[HSE06] orthorhombic hafnium ruthenium silicide HfRuSi (Ima2, #46), r2SCAN-relaxed structure, c < a < b: areal ballistic conductance for transport normal to the (001) plane = 0.134 ×10¹⁵ S/m², areal ballistic conductance for transport normal to the (100) plane = 0.336 ×10¹⁵ S/m², areal ballistic conductance for transport normal to the (010) plane = 0.0913 ×10¹⁵ S/m², areal ballistic conductance for transport normal to the (110) plane = 0.296 ×10¹⁵ S/m², areal ballistic conductance for transport normal to the (101) plane = 0.254 ×10¹⁵ S/m², areal ballistic conductance for transport normal to the (011) plane = 0.135 ×10¹⁵ S/m²
[PBEsol] ScRuSi (Pnma), r2SCAN structure, axes b < a < c: areal ballistic conductance for transport normal to the (001) plane = 0.538 ×10¹⁵ S/m², areal ballistic conductance for transport normal to the (100) plane = 0.395 ×10¹⁵ S/m², areal ballistic conductance for transport normal to the (010) plane = 0.661 ×10¹⁵ S/m², areal ballistic conductance for transport normal to the (110) plane = 0.597 ×10¹⁵ S/m², areal ballistic conductance for transport normal to the (101) plane = 0.482 ×10¹⁵ S/m², areal ballistic conductance for transport normal to the (011) plane = 0.645 ×10¹⁵ S/m²
[TASK] orthorhombic intermetallic Al2NiSc (Cmcm, #63) (remark: not checked against measurements): areal ballistic conductance for transport normal to the (111) plane = 0.519 ×10¹⁵ S/m², direction-averaged specific Sharvin conductance = 0.465 ×10¹⁵ S/m²
[r2SCAN with spin–orbit coupling] cubic intermetallic Li2AgSn (F-43m, #216), structure optimized with r2SCAN: areal ballistic conductance for transport normal to the (001) plane = 0.600 ×10¹⁵ S/m², areal ballistic conductance for transport normal to the (110) plane = 0.601 ×10¹⁵ S/m², areal ballistic conductance for transport normal to the (111) plane = 0.617 ×10¹⁵ S/m²
[HSE06] orthorhombic intermetallic Ca3Ga5 (Cmcm, #63), r²SCAN geometry, a < b < c setting: areal ballistic conductance for transport normal to the (111) plane = 0.311 ×10¹⁵ S/m²
[LAK] orthorhombic intermetallic Li7Sn2 (Cmmm, #65), r2SCAN-relaxed structure, c < a < b: areal ballistic conductance for transport normal to the (111) plane = 0.207 ×10¹⁵ S/m²
[PBEsol] hexagonal intermetallic Li2Pd (P6/mmm, #191) (remark: not checked against measurements; the lattice has imaginary phonons at 295 K in one or more functionals): areal ballistic conductance for transport normal to the (0001) plane = 0.844 ×10¹⁵ S/m², areal ballistic conductance for transport normal to the (10-10) plane = 0.414 ×10¹⁵ S/m², areal ballistic conductance for transport normal to the (11-20) plane = 0.400 ×10¹⁵ S/m², areal ballistic conductance for transport normal to the (10-11) plane = 0.725 ×10¹⁵ S/m², direction-averaged specific Sharvin conductance = 0.594 ×10¹⁵ S/m²
[PBEsol] tetragonal intermetallic LaCuAl3 (I4mm, #107), structure optimized with r2SCAN: areal ballistic conductance for transport normal to the (001) plane = 0.323 ×10¹⁵ S/m², areal ballistic conductance for transport normal to the (100) plane = 0.398 ×10¹⁵ S/m², areal ballistic conductance for transport normal to the (110) plane = 0.370 ×10¹⁵ S/m², areal ballistic conductance for transport normal to the (101) plane = 0.396 ×10¹⁵ S/m², areal ballistic conductance for transport normal to the (111) plane = 0.371 ×10¹⁵ S/m²